At the HSE06 level, a (0001)-oriented surface of rhombohedral Nb3W (R-3m) (4.6 Å thick) shows a density of states within about 0.2 eV of the Fermi level of 0.891 states/eV per atom.
At the vdW-DF level, Sb replacing Ir in cubic Ba2Ir3O9 (I23) (1-in-6 replacement) (remark: doubtful: it includes the strain energy of another functional's geometry) shows a substitution energy of -0.94 eV.
At the HSEsol level, Ti3TaCu2 (P4/mmm) (remark: doubtful: this method may have relaxed the cell to another structure than the given one) shows a volume of 15.2 Å³ per atom.
At the BEEF-vdW level, Hf2NbTe6 (C2/m) shows a volume of 31.4 Å³ per atom.